NiGeTeO6 (P42nm) / HSE / magnetization M: 0.0 μB/atom
Mg3Sb2O8 (I-42d) / r²SCAN / magnetization M: 0.0 μB/atom